zirconium (P6$_3$/mmc, #194), interstitial carbon atom at an I₂-type stacking fault on (0001)
functional: r2SCAN
remark: not checked against measurements
segregation energy (on the lowest site in the fault, negative if bound): -0.068 eV

Ba$_3$Hf$_2$O$_7$ (Ruddlesden-Popper), I4/mmm film, (001) orientation, biaxial strain of +2%, a ≤ b along the ideal Ruddlesden-Popper axes
functional: PBEsol on r²SCAN+rVV10 geometries
remark: not checked against measurements; functionals give different space groups
mean Born effective charge of O along a: -2.73 e
mean Born effective charge of O along b: -2.73 e
mean Born effective charge of O along c: -2.84 e

amorphous 3:1:1 indium-gallium-zinc oxide, O atom (of a hydroxyl; neighbours Zn at 1.97 Å (which has 4 O), Ga at 2.07 Å (5 O), Ga at 2.11 Å (5 O); H at 0.978 Å; 0.98 Å from the defect) at an O vacancy holding two H (charge +2; as one H on metal and a hydroxyl; the missing O was bonded to 1 In and 3 Zn; nearest metals In at 2.0 Å, Zn at 2.1 Å, Zn at 2.3 Å, Zn at 2.8 Å and Zn at 3.1 Å)
functional: HSE06 on r²SCAN geometries
remark: such values missed their lab check; a learned potential made the glass
quadrupole coupling C_Q of ¹⁷O: -6.00 MHz
field-gradient asymmetry η: 0.45

single Mo adatom at a close-packed Mo(110) step with Ge occupying half of the edge sites in alternation
functional: r²SCAN+rVV10
remark: the adatom is metastable, as it's lower once it enters or rearranges the surface; the slab's magnetism may be an artefact; the added element's arrangement is assumed
energy at the step's foot relative to the terrace: -0.375 eV

hydrolysis of SiF$_3$-OSi(NH$_2$)$_3$ (a SiON cluster model) at the Si-O bond by liquid water, model with 3 extra explicit waters, reacting associatively in pure water
functional: ωB97M-V/SMD//B3LYP-D4
remark: this method missed its lab check
electronic energy of the third intermediate relative to the separated reactants (adduct): -37.1 kJ/mol
electronic energy of the fourth transition state relative to the separated reactants (Si-O breaks): -27.7 kJ/mol
electronic energy of the product complex relative to the separated reactants: -93.5 kJ/mol

amorphous In-Ga-Zn oxide (In:Ga:Zn = 1:1:2), Zn atom (bonded to 4 O; to 5 O without the defect; 2.58 Å from the defect) at an O vacancy holding two H (charge +2; as one H on metal and a hydroxyl; the missing O was bonded to 1 In and 3 Zn; nearest metals Zn at 2.0 Å, Zn at 2.0 Å, In at 2.1 Å, Zn at 2.4 Å and Zn at 3.6 Å)
functional: HSE06 on r²SCAN geometries
remark: such values missed their lab check; a learned potential made the glass
quadrupole coupling C_Q of ⁶⁷Zn: -27.1 MHz

the reaction CCCO* → C2* + CO* on Rh(211)
functional: r²SCAN+rVV10//rev-vdW-DF2
remark: not checked against measurements; the slab's lower magnetic state isn't used
reaction energy (each species adsorbed separately): -0.89 eV

a-GaZnO (Ga:Zn = 5:1), Ga atom (neighbours O at 1.81, 1.87, 1.91 and 1.94 Å; nearest metal Ga at 3.11 Å; 2.3 Å from the defect) at interstitial H (charge 0; as H on metal; nearest metals Ga at 2.0 Å, Ga at 2.1 Å, Ga at 2.3 Å, Ga at 2.5 Å and Ga at 3.0 Å)
functional: LAK on r²SCAN geometries
remark: a learned potential made the glass; this form is never the stable one in HSE06
net s spin on the atom (in its PAW sphere): -0.004 electrons
net p spin on the atom (in its PAW sphere): -0.006 electrons
net d spin on the atom (in its PAW sphere): 0.000 electrons